According to ωB97X-D3(BJ), the reactant complex of the gas-phase oxidative addition NiCl2 + NH3 → NiH(NH2)Cl2 (triplet) has an interatomic distance R(N-H) for the bond cleaved during the reaction of 1.02 Å, a nitrogen-hydrogen bond order from Mayer analysis for the bond that the reaction breaks of 0.98, a d(Ni–N) for the bond formed by the reaction of 2.04 Å, a Mayer bond order (MBO) of the Ni–N bond created during the reaction of 0.47, a d(Ni–H) for the bond formed by the reaction of 2.58 Å and a Mayer bond order (MBO) of the Ni–H bond created during the reaction of 0.00.
According to ωB97X-D3(BJ), the reactant complex of the gas-phase oxidative addition Rh(EtCp)(CO) + NH3 → RhH(EtCp)(NH2)(CO) (singlet) has an interatomic distance R(N-H) for the bond cleaved during the reaction of 1.01 Å, a nitrogen-hydrogen bond order from Mayer analysis for the bond that the reaction breaks of 0.97, a d(Rh–N) for the bond formed by the reaction of 2.15 Å, a Mayer bond order (MBO) of the Rh–N bond created during the reaction of 0.41, a d(Rh–H) for the bond formed by the reaction of 2.68 Å and a Mayer bond order (MBO) of the Rh–H bond created during the reaction of 0.00.
At the ωB97X-D3(BJ) level, the oxidative addition Ru(C6H6)(g) + NH3(g) → RuH(C6H6)(NH2)(g) shows a product N-H distance for the bond that was broken of 2.36 Å, a Mayer bond order between the formerly bonded N and H atoms in the product of 0.07, a newly formed Ru–N bond distance in the product of 1.89 Å, a Mayer bond index for the Ru-N bond formed in the product of 1.05, a newly formed Ru–H bond distance in the product of 1.61 Å and a Mayer bond index for the Ru-H bond formed in the product of 0.89.
According to ωB97X-D3(BJ), the abstraction SiH3N(CH3)2(g) + NH2(g) → SiH2N(CH3)2(g) + NH3(g) has a r_N–H (new bond in product 2) of 1.01 Å, a Mayer bond order (MBO) of the newly formed N–H bond in the second product of 1.00 and a charge on the nitrogen centre in the second product by Hirshfeld partitioning of -0.33 e.